Relaxed structures from a DFT study of these cases:
- a 2-atom Pt cluster on θ-TaN(0001), with a full layer of NH in the places of the next N
- a single Pt adatom on θ-TaN(0001), with a full layer of NH in the places of the next N
- a 3-atom Pt cluster on θ-TaN(0001), with a full layer of NH in the places of the next N
- a 4-atom Pt cluster on θ-TaN(0001), with a full layer of NH in the places of the next N
- a 5-atom Pt cluster on θ-TaN(0001), with a full layer of NH in the places of the next N
- a 6-atom Pt cluster on θ-TaN(0001), with a full layer of NH in the places of the next N

They can include metastable forms and reference structures, such as a clean host or a free molecule. Learned potentials proposed many of the starting structures, and made any amorphous part.

A slab (H12N48PtTa48), relaxed in PBEsol with the first 36 atoms held:
109
Lattice="10.1499 0 0 -5.0749 8.79 0 0 0 29.4" pbc="T T F"
Ta 0 0 2
Ta 5.075 0 2
Ta 2.537 1.465 2
Ta 7.612 1.465 2
Ta 0 2.93 2
Ta 5.075 2.93 2
Ta -2.538 4.395 2
Ta 2.537 4.395 2
Ta 0 5.86 2
Ta 5.075 5.86 2
Ta -2.538 7.325 2
Ta 2.537 7.325 2
N 3.383 0 3.44
N 8.458 0 3.44
N 0.846 1.465 3.44
N 5.921 1.465 3.44
N -1.692 2.93 3.44
N 3.383 2.93 3.44
N 0.846 4.395 3.44
N 5.921 4.395 3.44
N -1.692 5.86 3.44
N 3.383 5.86 3.44
N -4.229 7.325 3.44
N 0.846 7.325 3.44
Ta 0 0 4.88
Ta 5.075 0 4.88
Ta 2.537 1.465 4.88
Ta 7.612 1.465 4.88
Ta 0 2.93 4.88
Ta 5.075 2.93 4.88
Ta -2.538 4.395 4.88
Ta 2.537 4.395 4.88
Ta 0 5.86 4.88
Ta 5.075 5.86 4.88
Ta -2.538 7.325 4.88
Ta 2.537 7.325 4.88
N 3.384 0.002 6.308
N 8.458 0 6.309
N 0.846 1.465 6.309
N 5.921 1.465 6.309
N -1.691 2.929 6.309
N 3.383 2.93 6.308
N 0.846 4.395 6.309
N 5.92 4.395 6.308
N -1.691 5.86 6.308
N 3.382 5.86 6.309
N -4.23 7.325 6.308
N 0.846 7.326 6.309
Ta -0.001 0.001 7.76
Ta 5.074 0 7.758
Ta 2.537 1.465 7.758
Ta 7.613 1.465 7.758
Ta 0.001 2.93 7.761
Ta 5.075 2.931 7.754
Ta -2.538 4.395 7.757
Ta 2.537 4.396 7.758
Ta 0 5.86 7.76
Ta 5.074 5.86 7.756
Ta -2.538 7.326 7.755
Ta 2.536 7.326 7.76
N 5.925 4.398 9.148
N 8.458 0.002 9.162
N 0.848 1.464 9.161
N 5.919 1.468 9.157
N -1.694 2.935 9.162
N 3.387 2.93 9.156
N 0.848 4.395 9.162
N -1.697 5.854 9.153
N 3.385 5.86 9.159
N 0.843 7.326 9.161
N 5.92 7.321 9.151
N -1.694 8.786 9.157
Ta 5.074 0.007 10.615
Ta 2.544 1.466 10.614
Ta 7.609 1.47 10.615
Ta 0.003 2.93 10.62
Ta 5.071 2.92 10.608
Ta 2.545 4.395 10.616
Ta 7.608 4.387 10.614
Ta -0.001 5.857 10.618
Ta 5.068 5.859 10.609
Ta -2.541 7.321 10.605
Ta 2.536 7.327 10.619
Ta 5.075 8.786 10.62
N 3.383 0 11.838
N 8.458 0.001 11.844
N 0.852 1.466 11.843
N -1.685 2.924 11.84
N 0.849 4.396 11.845
N -1.68 5.878 11.824
N 3.38 5.864 11.842
N -4.224 7.333 11.829
N 0.846 7.33 11.843
N 5.922 1.463 11.851
N 3.381 2.929 11.854
N 5.936 4.458 11.966
H 5.386 3.646 12.475
H -1.863 5.792 12.841
H 5.959 7.133 12.844
H 8.469 0.007 12.864
H 0.84 1.454 12.863
H 5.937 1.476 12.873
H 3.361 2.924 12.876
H 8.36 3.021 12.856
H 0.843 4.411 12.865
H 3.489 5.834 12.859
H 0.836 7.314 12.862
H -1.716 8.746 12.857
Pt 6.312 4.837 13.844

A slab (H12N48PtTa48), relaxed in PBEsol with the first 36 atoms held:
109
Lattice="10.1499 0 0 -5.0749 8.79 0 0 0 29.4" pbc="T T F"
Ta 0 0 2
Ta 5.075 0 2
Ta 2.537 1.465 2
Ta 7.612 1.465 2
Ta 0 2.93 2
Ta 5.075 2.93 2
Ta -2.538 4.395 2
Ta 2.537 4.395 2
Ta 0 5.86 2
Ta 5.075 5.86 2
Ta -2.538 7.325 2
Ta 2.537 7.325 2
N 3.383 0 3.44
N 8.458 0 3.44
N 0.846 1.465 3.44
N 5.921 1.465 3.44
N -1.692 2.93 3.44
N 3.383 2.93 3.44
N 0.846 4.395 3.44
N 5.921 4.395 3.44
N -1.692 5.86 3.44
N 3.383 5.86 3.44
N -4.229 7.325 3.44
N 0.846 7.325 3.44
Ta 0 0 4.88
Ta 5.075 0 4.88
Ta 2.537 1.465 4.88
Ta 7.612 1.465 4.88
Ta 0 2.93 4.88
Ta 5.075 2.93 4.88
Ta -2.538 4.395 4.88
Ta 2.537 4.395 4.88
Ta 0 5.86 4.88
Ta 5.075 5.86 4.88
Ta -2.538 7.325 4.88
Ta 2.537 7.325 4.88
N 3.382 0 6.309
N 8.459 -0.001 6.308
N 0.846 1.464 6.309
N 5.92 1.465 6.31
N -1.692 2.931 6.309
N 3.383 2.93 6.309
N 0.846 4.396 6.308
N 5.92 4.395 6.31
N -1.692 5.861 6.308
N 3.384 5.859 6.308
N -4.229 7.324 6.309
N 0.845 7.325 6.309
Ta 0.001 0 7.757
Ta 5.075 0.001 7.757
Ta 2.539 1.465 7.759
Ta 7.613 1.464 7.761
Ta -0.001 2.929 7.756
Ta 5.075 2.932 7.761
Ta 2.537 4.394 7.757
Ta 7.61 4.395 7.76
Ta -0.001 5.858 7.757
Ta 5.075 5.861 7.758
Ta -2.537 7.325 7.758
Ta 2.538 7.326 7.753
N 3.388 0.001 9.158
N 8.451 0.009 9.155
N 0.845 1.465 9.151
N 5.938 1.467 9.169
N 3.385 2.931 9.159
N 8.45 2.914 9.161
N 0.842 4.391 9.155
N 5.917 4.4 9.163
N -1.691 5.857 9.158
N 3.379 5.863 9.153
N -4.23 7.327 9.156
N 0.848 7.324 9.154
Ta 0.015 0 10.614
Ta 7.616 1.443 10.638
Ta 2.535 1.467 10.619
Ta 0.002 2.924 10.604
Ta 5.074 2.938 10.621
Ta 2.533 4.4 10.611
Ta 7.603 4.396 10.616
Ta 0.002 5.863 10.617
Ta 5.067 5.874 10.618
Ta -2.535 7.326 10.615
Ta 2.519 7.315 10.602
Ta 0.003 8.789 10.61
N 0.851 1.472 11.84
N 5.875 1.467 11.833
N 3.376 2.941 11.844
N -1.667 2.982 11.817
N 0.849 4.396 11.837
N 5.918 4.401 11.847
N -1.692 5.867 11.841
N -4.219 7.322 11.846
N 0.841 7.325 11.845
N -1.695 8.788 11.84
N 3.383 5.858 11.86
N 3.467 8.774 11.974
H 3.346 7.801 12.428
H 6.052 1.402 12.85
H 8.484 2.808 12.843
H 3.397 0.005 12.86
H 0.7 1.444 12.856
H 3.383 2.92 12.863
H 0.823 4.361 12.857
H 5.933 4.401 12.867
H -1.695 5.844 12.861
H 3.354 5.774 12.879
H -4.242 7.369 12.866
H 0.888 7.392 12.866
Pt 8.229 0.748 13.738

A slab (H12N48PtTa48, net moment 0.7 μB), relaxed in r2SCAN+rVV10 with the first 36 atoms held:
109
Lattice="10.1499 0 0 -5.0749 8.79 0 0 0 29.4" pbc="T T F"
Ta 0 0 2
Ta 5.075 0 2
Ta 2.537 1.465 2
Ta 7.612 1.465 2
Ta 0 2.93 2
Ta 5.075 2.93 2
Ta -2.538 4.395 2
Ta 2.537 4.395 2
Ta 0 5.86 2
Ta 5.075 5.86 2
Ta -2.538 7.325 2
Ta 2.537 7.325 2
N 3.383 0 3.44
N 8.458 0 3.44
N 0.846 1.465 3.44
N 5.921 1.465 3.44
N -1.692 2.93 3.44
N 3.383 2.93 3.44
N 0.846 4.395 3.44
N 5.921 4.395 3.44
N -1.692 5.86 3.44
N 3.383 5.86 3.44
N -4.229 7.325 3.44
N 0.846 7.325 3.44
Ta 0 0 4.88
Ta 5.075 0 4.88
Ta 2.537 1.465 4.88
Ta 7.612 1.465 4.88
Ta 0 2.93 4.88
Ta 5.075 2.93 4.88
Ta -2.538 4.395 4.88
Ta 2.537 4.395 4.88
Ta 0 5.86 4.88
Ta 5.075 5.86 4.88
Ta -2.538 7.325 4.88
Ta 2.537 7.325 4.88
N 3.383 0.001 6.316
N 8.458 0.001 6.313
N 0.846 1.465 6.316
N 5.92 1.465 6.316
N -1.692 2.93 6.316
N 3.382 2.929 6.316
N 0.846 4.395 6.315
N 5.92 4.395 6.316
N -1.692 5.86 6.315
N 3.384 5.859 6.314
N -4.229 7.325 6.314
N 0.845 7.325 6.315
Ta 5.077 0 7.768
Ta 2.538 1.463 7.771
Ta 7.612 1.464 7.772
Ta -0.002 2.928 7.768
Ta 5.075 2.932 7.772
Ta 2.538 4.396 7.769
Ta 7.61 4.396 7.77
Ta 0 5.859 7.769
Ta 5.075 5.864 7.768
Ta -2.537 7.325 7.77
Ta 2.539 7.327 7.764
Ta 5.075 8.788 7.769
N 8.454 0.009 9.173
N 0.843 1.462 9.17
N 5.935 1.467 9.187
N 3.385 2.934 9.177
N 8.451 2.916 9.177
N 0.844 4.393 9.174
N 5.917 4.397 9.174
N -1.691 5.861 9.174
N 3.378 5.861 9.169
N -4.228 7.329 9.173
N 0.848 7.322 9.17
N -1.689 8.789 9.175
Ta 2.531 1.443 10.645
Ta -0.014 2.908 10.632
Ta 5.075 2.954 10.644
Ta 2.543 4.417 10.636
Ta 7.585 4.402 10.637
Ta 0.013 5.874 10.642
Ta 5.068 5.877 10.642
Ta -2.53 7.324 10.641
Ta 2.528 7.317 10.625
Ta -5.065 8.784 10.641
Ta 0.017 8.774 10.637
Ta 7.607 1.448 10.661
N -1.672 2.987 11.841
N 3.391 0.007 11.866
N 0.858 1.489 11.858
N 5.867 1.474 11.859
N 3.364 2.924 11.861
N 0.84 4.378 11.858
N 5.916 4.403 11.873
N -1.681 5.849 11.866
N 3.382 5.859 11.883
N -4.214 7.324 11.875
N 0.847 7.324 11.871
N 8.542 0.018 12.018
H 3.285 7.861 12.459
H 3.4 0.049 12.877
H 5.949 1.435 12.873
H 0.759 1.495 12.869
H -1.633 2.902 12.86
H 3.356 2.9 12.874
H 0.814 4.332 12.87
H 5.945 4.38 12.883
H -1.679 5.812 12.877
H 3.354 5.774 12.892
H -4.238 7.369 12.886
H 0.859 7.373 12.884
Pt 8.307 0.757 13.815

A slab (H12N48PtTa48), relaxed in RPBE with the first 36 atoms held:
109
Lattice="10.1499 0 0 -5.0749 8.79 0 0 0 29.4" pbc="T T F"
Ta 0 0 2
Ta 5.075 0 2
Ta 2.537 1.465 2
Ta 7.612 1.465 2
Ta 0 2.93 2
Ta 5.075 2.93 2
Ta -2.538 4.395 2
Ta 2.537 4.395 2
Ta 0 5.86 2
Ta 5.075 5.86 2
Ta -2.538 7.325 2
Ta 2.537 7.325 2
N 3.383 0 3.44
N 8.458 0 3.44
N 0.846 1.465 3.44
N 5.921 1.465 3.44
N -1.692 2.93 3.44
N 3.383 2.93 3.44
N 0.846 4.395 3.44
N 5.921 4.395 3.44
N -1.692 5.86 3.44
N 3.383 5.86 3.44
N -4.229 7.325 3.44
N 0.846 7.325 3.44
Ta 0 0 4.88
Ta 5.075 0 4.88
Ta 2.537 1.465 4.88
Ta 7.612 1.465 4.88
Ta 0 2.93 4.88
Ta 5.075 2.93 4.88
Ta -2.538 4.395 4.88
Ta 2.537 4.395 4.88
Ta 0 5.86 4.88
Ta 5.075 5.86 4.88
Ta -2.538 7.325 4.88
Ta 2.537 7.325 4.88
N 3.383 0 6.336
N 8.458 0 6.335
N 0.846 1.464 6.335
N 5.92 1.465 6.337
N 3.383 2.93 6.335
N 8.457 2.93 6.335
N 0.846 4.396 6.335
N 5.92 4.395 6.336
N -1.692 5.86 6.335
N 3.383 5.86 6.336
N -4.229 7.324 6.336
N 0.846 7.325 6.336
Ta 0 -0.001 7.814
Ta 5.075 0.001 7.814
Ta 2.538 1.464 7.815
Ta 7.612 1.464 7.815
Ta 0 2.93 7.811
Ta 5.074 2.931 7.816
Ta 2.537 4.395 7.813
Ta 7.611 4.395 7.815
Ta 0 5.859 7.814
Ta 5.075 5.861 7.814
Ta -2.536 7.325 7.816
Ta 2.538 7.326 7.811
N 3.387 0 9.243
N 8.459 0.004 9.233
N 0.842 1.463 9.236
N 5.926 1.466 9.247
N 3.382 2.932 9.242
N 8.456 2.922 9.238
N 0.843 4.39 9.238
N 5.919 4.399 9.244
N -1.69 5.858 9.242
N 3.38 5.864 9.238
N -4.23 7.328 9.243
N 0.85 7.325 9.24
Ta 2.536 1.463 10.729
Ta 7.607 1.452 10.734
Ta -0.003 2.923 10.717
Ta 5.073 2.934 10.731
Ta 2.534 4.402 10.724
Ta 7.608 4.392 10.728
Ta 0.005 5.862 10.726
Ta 5.068 5.869 10.729
Ta -2.535 7.325 10.73
Ta 2.53 7.32 10.723
Ta 0.007 8.788 10.727
Ta 5.076 8.784 10.731
N 3.384 0.001 11.981
N 0.857 1.477 11.966
N 5.907 1.47 11.977
N -1.685 2.949 11.961
N 3.38 2.936 11.98
N 0.845 4.394 11.974
N 5.919 4.399 11.982
N -1.688 5.861 11.979
N 3.381 5.856 11.993
N -4.219 7.321 11.98
N 0.841 7.321 11.987
N 8.516 0.061 12.16
H 3.066 7.939 12.6
H 3.383 0.013 12.998
H 0.717 1.431 12.981
H 6.003 1.439 12.993
H 8.484 2.807 12.978
H 3.374 2.922 12.997
H 0.825 4.358 12.991
H 5.934 4.402 12.999
H -1.695 5.847 12.996
H 3.385 5.819 13.012
H 0.843 7.336 13.006
H 5.874 7.379 12.996
Pt 8.644 0.533 14.1

A slab (H12N48Pt2Ta48), relaxed in PBEsol with the first 36 atoms held:
110
Lattice="10.1499 0 0 -5.0749 8.79 0 0 0 29.4" pbc="T T F"
Ta 0 0 2
Ta 5.075 0 2
Ta 2.537 1.465 2
Ta 7.612 1.465 2
Ta 0 2.93 2
Ta 5.075 2.93 2
Ta -2.538 4.395 2
Ta 2.537 4.395 2
Ta 0 5.86 2
Ta 5.075 5.86 2
Ta -2.538 7.325 2
Ta 2.537 7.325 2
N 3.383 0 3.44
N 8.458 0 3.44
N 0.846 1.465 3.44
N 5.921 1.465 3.44
N -1.692 2.93 3.44
N 3.383 2.93 3.44
N 0.846 4.395 3.44
N 5.921 4.395 3.44
N -1.692 5.86 3.44
N 3.383 5.86 3.44
N -4.229 7.325 3.44
N 0.846 7.325 3.44
Ta 0 0 4.88
Ta 5.075 0 4.88
Ta 2.537 1.465 4.88
Ta 7.612 1.465 4.88
Ta 0 2.93 4.88
Ta 5.075 2.93 4.88
Ta -2.538 4.395 4.88
Ta 2.537 4.395 4.88
Ta 0 5.86 4.88
Ta 5.075 5.86 4.88
Ta -2.538 7.325 4.88
Ta 2.537 7.325 4.88
N 3.383 0.001 6.309
N 8.456 0 6.304
N 0.847 1.468 6.307
N 5.918 1.465 6.308
N -1.691 2.931 6.307
N 3.383 2.93 6.309
N 0.846 4.396 6.309
N 5.922 4.392 6.307
N -1.691 5.859 6.308
N 3.382 5.859 6.307
N -4.228 7.324 6.305
N 0.843 7.325 6.308
Ta 0 0 7.747
Ta 5.072 0 7.76
Ta 2.537 1.466 7.761
Ta 7.611 1.466 7.754
Ta 0.001 2.932 7.759
Ta 5.073 2.929 7.76
Ta -2.536 4.394 7.759
Ta 2.537 4.394 7.762
Ta 0 5.86 7.761
Ta 5.075 5.856 7.751
Ta -2.536 7.324 7.757
Ta 2.536 7.324 7.753
N 0.844 1.463 9.146
N 3.383 5.864 9.146
N 5.921 7.323 9.137
N 3.384 8.789 9.137
N 3.376 0.001 9.159
N 5.919 1.464 9.155
N -1.689 2.927 9.154
N 3.379 2.932 9.163
N 0.85 4.397 9.162
N 5.923 4.391 9.15
N -1.693 5.861 9.158
N 0.848 7.326 9.156
Ta 5.069 0 10.617
Ta 2.525 1.463 10.629
Ta 7.609 1.465 10.603
Ta 0.003 2.929 10.622
Ta 5.071 2.928 10.617
Ta -2.534 4.393 10.618
Ta 2.542 4.404 10.636
Ta 0.003 5.862 10.619
Ta 5.079 5.852 10.595
Ta -2.543 7.323 10.619
Ta 2.541 7.327 10.611
Ta -5.071 8.784 10.59
N 3.385 0 11.842
N 8.457 0.012 11.801
N 0.83 1.468 11.834
N 5.92 1.463 11.837
N 3.388 2.928 11.848
N 8.461 2.923 11.839
N 0.844 4.402 11.846
N 5.928 4.389 11.833
N -1.689 5.856 11.842
N 3.403 5.877 11.832
N 0.843 7.333 11.837
N 5.909 7.321 11.8
H 8.634 0.067 12.852
H 0.661 1.243 12.874
H 5.975 1.45 12.857
H 8.472 2.838 12.861
H 3.378 2.926 12.869
H 0.849 4.392 12.868
H 5.913 4.454 12.855
H -1.714 5.876 12.863
H 3.546 6.149 12.871
H 0.923 7.343 12.856
H 5.7 7.304 12.859
H -1.726 8.786 12.864
Pt 4.528 6.94 14.512
Pt 9.778 0.521 14.606

A slab (H12N48Pt2Ta48, net moment 1.6 μB), relaxed in PBEsol with the first 36 atoms held:
110
Lattice="10.1499 0 0 -5.0749 8.79 0 0 0 29.4" pbc="T T F"
Ta 0 0 2
Ta 5.075 0 2
Ta 2.537 1.465 2
Ta 7.612 1.465 2
Ta 0 2.93 2
Ta 5.075 2.93 2
Ta -2.538 4.395 2
Ta 2.537 4.395 2
Ta 0 5.86 2
Ta 5.075 5.86 2
Ta -2.538 7.325 2
Ta 2.537 7.325 2
N 3.383 0 3.44
N 8.458 0 3.44
N 0.846 1.465 3.44
N 5.921 1.465 3.44
N -1.692 2.93 3.44
N 3.383 2.93 3.44
N 0.846 4.395 3.44
N 5.921 4.395 3.44
N -1.692 5.86 3.44
N 3.383 5.86 3.44
N -4.229 7.325 3.44
N 0.846 7.325 3.44
Ta 0 0 4.88
Ta 5.075 0 4.88
Ta 2.537 1.465 4.88
Ta 7.612 1.465 4.88
Ta 0 2.93 4.88
Ta 5.075 2.93 4.88
Ta -2.538 4.395 4.88
Ta 2.537 4.395 4.88
Ta 0 5.86 4.88
Ta 5.075 5.86 4.88
Ta -2.538 7.325 4.88
Ta 2.537 7.325 4.88
N 3.383 0.001 6.31
N 8.456 0.001 6.306
N 0.847 1.468 6.307
N 5.918 1.465 6.309
N -1.691 2.931 6.309
N 3.383 2.931 6.311
N 0.847 4.396 6.311
N 5.922 4.392 6.308
N -1.691 5.859 6.309
N 3.382 5.859 6.307
N -4.228 7.324 6.305
N 0.843 7.325 6.309
Ta 0.001 0 7.747
Ta 5.073 0 7.76
Ta 2.537 1.466 7.761
Ta 7.611 1.466 7.755
Ta 0.002 2.932 7.759
Ta 5.073 2.929 7.76
Ta -2.536 4.394 7.759
Ta 2.537 4.395 7.763
Ta 0 5.86 7.762
Ta 5.076 5.856 7.751
Ta -2.536 7.324 7.757
Ta 2.536 7.324 7.754
N 8.46 -0.001 9.142
N 0.844 1.462 9.147
N 3.384 5.865 9.149
N -4.229 7.324 9.14
N 3.375 0.001 9.161
N 5.921 1.463 9.158
N -1.689 2.926 9.157
N 3.379 2.932 9.165
N 0.85 4.396 9.165
N 5.923 4.391 9.152
N -1.694 5.862 9.161
N 0.847 7.327 9.158
Ta 5.069 0 10.619
Ta 2.526 1.465 10.632
Ta 7.61 1.466 10.608
Ta 0.004 2.928 10.625
Ta 5.074 2.928 10.62
Ta -2.533 4.392 10.62
Ta 2.541 4.404 10.639
Ta 0.002 5.862 10.621
Ta 5.079 5.851 10.594
Ta -2.543 7.323 10.62
Ta 2.538 7.328 10.611
Ta -5.072 8.785 10.591
N 3.385 0 11.845
N 8.457 0.007 11.806
N 0.834 1.47 11.833
N 5.918 1.462 11.842
N -1.687 2.923 11.844
N 5.928 4.391 11.835
N -1.69 5.855 11.845
N 3.402 5.879 11.838
N 0.842 7.332 11.84
N 5.908 7.32 11.799
N 3.392 2.93 11.852
N 0.844 4.404 11.851
H 8.636 0.038 12.847
H 0.665 1.21 12.883
H 5.965 1.446 12.862
H 3.377 2.919 12.872
H 8.476 2.852 12.866
H 0.842 4.386 12.871
H 5.906 4.46 12.856
H -1.719 5.88 12.865
H 3.534 6.143 12.867
H 0.915 7.342 12.859
H 5.698 7.304 12.857
H -1.736 8.784 12.866
Pt 4.569 7.009 14.549
Pt -0.192 0.572 14.598

A slab (H12N48Pt2Ta48, net moment 1.6 μB), relaxed in PBEsol with the first 36 atoms held:
110
Lattice="10.1499 0 0 -5.0749 8.79 0 0 0 29.4" pbc="T T F"
Ta 0 0 2
Ta 5.075 0 2
Ta 2.537 1.465 2
Ta 7.612 1.465 2
Ta 0 2.93 2
Ta 5.075 2.93 2
Ta -2.538 4.395 2
Ta 2.537 4.395 2
Ta 0 5.86 2
Ta 5.075 5.86 2
Ta -2.538 7.325 2
Ta 2.537 7.325 2
N 3.383 0 3.44
N 8.458 0 3.44
N 0.846 1.465 3.44
N 5.921 1.465 3.44
N -1.692 2.93 3.44
N 3.383 2.93 3.44
N 0.846 4.395 3.44
N 5.921 4.395 3.44
N -1.692 5.86 3.44
N 3.383 5.86 3.44
N -4.229 7.325 3.44
N 0.846 7.325 3.44
Ta 0 0 4.88
Ta 5.075 0 4.88
Ta 2.537 1.465 4.88
Ta 7.612 1.465 4.88
Ta 0 2.93 4.88
Ta 5.075 2.93 4.88
Ta -2.538 4.395 4.88
Ta 2.537 4.395 4.88
Ta 0 5.86 4.88
Ta 5.075 5.86 4.88
Ta -2.538 7.325 4.88
Ta 2.537 7.325 4.88
N 8.455 0 6.308
N 0.844 1.466 6.305
N 5.921 1.466 6.309
N 3.385 2.933 6.307
N 8.456 2.93 6.309
N 0.846 4.396 6.31
N 5.921 4.396 6.31
N -1.691 5.858 6.309
N 3.384 5.86 6.31
N 0.846 7.323 6.309
N 5.92 7.323 6.308
N -1.69 8.788 6.306
Ta 2.537 1.466 7.747
Ta 5.076 -0.001 7.755
Ta 7.611 1.466 7.76
Ta -0.002 2.93 7.757
Ta 5.076 2.932 7.758
Ta -2.538 4.395 7.761
Ta 2.538 4.396 7.76
Ta 0.001 5.858 7.76
Ta 5.074 5.86 7.762
Ta -2.538 7.323 7.754
Ta 2.537 7.323 7.76
Ta 5.071 8.789 7.752
N 3.382 0.002 9.142
N 0.845 1.465 9.14
N 3.382 2.928 9.144
N -4.226 7.327 9.15
N 8.454 0 9.153
N 5.917 1.466 9.157
N -1.689 2.929 9.161
N 0.85 4.388 9.159
N 5.919 4.4 9.163
N -1.692 5.862 9.157
N 3.387 5.857 9.164
N 0.844 7.325 9.158
Ta 10.141 0 10.595
Ta 2.533 1.468 10.591
Ta 7.609 1.466 10.621
Ta 0.002 2.924 10.621
Ta 5.072 2.93 10.623
Ta -2.537 4.398 10.619
Ta 2.54 4.384 10.63
Ta 0 5.856 10.618
Ta 5.079 5.867 10.636
Ta -2.535 7.327 10.608
Ta 2.535 7.323 10.619
Ta 0.002 8.788 10.609
N 3.388 0.001 11.808
N 8.452 0.002 11.836
N 0.848 1.45 11.8
N 5.913 1.466 11.844
N 3.396 2.93 11.825
N 8.452 2.929 11.845
N 0.843 4.401 11.844
N 5.929 4.399 11.848
N -1.686 5.861 11.84
N -4.221 7.348 11.837
N 0.843 7.321 11.842
N 3.38 5.868 11.85
H 3.311 0.151 12.844
H 8.519 0.017 12.856
H 0.95 1.275 12.862
H 5.831 1.448 12.865
H 3.266 2.668 12.888
H -1.661 2.92 12.866
H 0.867 4.362 12.865
H 5.917 4.39 12.869
H 3.376 5.846 12.871
H -1.712 5.923 12.859
H 0.809 7.351 12.862
H -4.075 7.571 12.861
Pt 1.32 0.224 14.574
Pt 3.171 1.712 14.601

A slab (H12N48Pt2Ta48), relaxed in PBEsol with the first 36 atoms held:
110
Lattice="10.1499 0 0 -5.0749 8.79 0 0 0 29.4" pbc="T T F"
Ta 0 0 2
Ta 5.075 0 2
Ta 2.537 1.465 2
Ta 7.612 1.465 2
Ta 0 2.93 2
Ta 5.075 2.93 2
Ta -2.538 4.395 2
Ta 2.537 4.395 2
Ta 0 5.86 2
Ta 5.075 5.86 2
Ta -2.538 7.325 2
Ta 2.537 7.325 2
N 3.383 0 3.44
N 8.458 0 3.44
N 0.846 1.465 3.44
N 5.921 1.465 3.44
N -1.692 2.93 3.44
N 3.383 2.93 3.44
N 0.846 4.395 3.44
N 5.921 4.395 3.44
N -1.692 5.86 3.44
N 3.383 5.86 3.44
N -4.229 7.325 3.44
N 0.846 7.325 3.44
Ta 0 0 4.88
Ta 5.075 0 4.88
Ta 2.537 1.465 4.88
Ta 7.612 1.465 4.88
Ta 0 2.93 4.88
Ta 5.075 2.93 4.88
Ta -2.538 4.395 4.88
Ta 2.537 4.395 4.88
Ta 0 5.86 4.88
Ta 5.075 5.86 4.88
Ta -2.538 7.325 4.88
Ta 2.537 7.325 4.88
N 3.382 0 6.309
N 8.459 0.001 6.31
N 0.846 1.465 6.308
N 5.921 1.466 6.31
N -1.692 2.93 6.308
N 3.384 2.929 6.309
N 0.845 4.395 6.309
N 5.921 4.394 6.309
N -1.693 5.86 6.309
N 3.383 5.86 6.307
N -4.228 7.326 6.31
N 0.845 7.325 6.307
Ta 2.536 1.464 7.758
Ta 7.609 1.464 7.758
Ta -0.002 2.926 7.758
Ta 5.071 2.932 7.759
Ta -2.538 4.394 7.758
Ta 2.536 4.396 7.756
Ta 0.002 5.859 7.755
Ta 5.074 5.86 7.756
Ta -2.534 7.322 7.759
Ta 2.538 7.326 7.755
Ta 0 8.789 7.756
Ta 5.075 8.787 7.758
N 0.845 1.457 9.158
N 5.907 1.464 9.16
N 3.376 2.936 9.159
N 8.451 2.925 9.158
N 0.847 4.396 9.154
N 5.914 4.405 9.159
N -1.683 5.857 9.158
N 3.379 5.873 9.161
N 0.858 7.328 9.16
N 5.926 7.313 9.16
N -1.68 8.789 9.159
N 3.377 8.78 9.172
Ta 5.074 0.015 10.614
Ta 2.537 1.464 10.614
Ta 7.592 1.464 10.615
Ta -0.003 2.924 10.619
Ta 5.062 2.942 10.625
Ta 2.529 4.394 10.612
Ta 7.611 4.394 10.614
Ta 0.003 5.852 10.611
Ta 5.088 5.867 10.614
Ta -2.521 7.32 10.625
Ta 2.542 7.334 10.634
Ta 5.084 8.772 10.615
N 8.5 0.072 11.834
N 0.852 1.463 11.842
N 3.375 2.916 11.847
N 8.453 2.934 11.842
N 0.83 4.369 11.83
N -1.7 5.846 11.847
N 5.918 1.478 11.854
N 5.919 4.392 11.858
N 3.288 5.828 11.946
N 0.862 7.227 11.945
N -4.217 7.33 11.854
N -1.694 8.787 11.858
H 0.269 7.849 12.549
H 4.119 5.636 12.558
H 0.887 4.469 12.849
H 8.479 0.039 12.863
H 3.333 0.056 12.877
H 0.831 1.465 12.862
H 5.942 1.482 12.875
H -1.685 2.917 12.862
H 3.337 2.943 12.867
H 5.994 4.38 12.877
H -1.656 5.827 12.867
H -4.222 7.353 12.875
Pt 2.225 6.802 13.475
Pt 2.178 6.804 15.789
